1. Ag2 Ge1 O3 (P2_12_12_1): DFT (r2SCAN) ρ 6.50 g/cc, energy relative to competing phases 15 meV atom⁻¹, cohesive energy E_c 4.00 eV atom⁻¹